{"formula": "Ni on S's site in free-standing monolayer 1T-SnS2", "xc": "DFT-HSE06", "remark": "the same atoms are lower as another defect; such sites, shapes and spins missed their lab check", "QB(Ni) at q = +1 [e]": 0.40, "d_min(Ni–S) in charge state 0 [angstrom]": 2.35, "QB(Ni) at q = 0 [e]": 0.24, "total magnetic moment (spin only) in charge state -1 [μB]": 1, "d_min(Ni–S) in charge state -1 [angstrom]": 2.33, "QB(Ni) at q = -1 [e]": 0.32}
{"formula": "Al₇BN₈", "sg": "Cm", "case": "substitutional Ni impurity at the B site, an ordered alloy", "xc": "DFT-r2SCAN", "nickel Bader net charge at a total defect charge of +1 [e]": 1.20, "nickel Bader net charge at a total defect charge of 0 [e]": 1.20, "nickel Bader net charge at a total defect charge of -1 [e]": 1.03, "nickel Bader net charge at a total defect charge of -2 [e]": 0.55}